When MgPb₂SnSe₄ [C2/m] (1 GPa) is calculated with r2SCAN meta-GGA, the calculated bandgap is 0.53 eV.